{"formula": "GaN in the NaCl (B1) structure containing 4.17% magnesium and 2.08% tantalum on the metal sites", "case": "cell and ions relaxed to zero stress, single Ga45Mg2TaN48 SQS cell", "xc": "HSE06 on r²SCAN+rVV10 geometries", "remark": "not checked against measurements", "VBM position with the wurtzite VBM as zero, anion-aligned [eV]": 0.11, "lowest unoccupied level relative to that of the wurtzite phase, aligned at the anions [eV]": -1.15}